First-principles data

Formula  Case  Functional  Remark  Solute segregation energy to the lowest-energy site from a substitutional site in bulk Cu (negative if bound) [eV]
Mo at the Σ3 (112)[1-10] symmetric tilt grain boundary in fcc Cu  one solute atom per 0.63 nm²  RPBE  the same calculation in r2SCAN missed its lab check  -0.15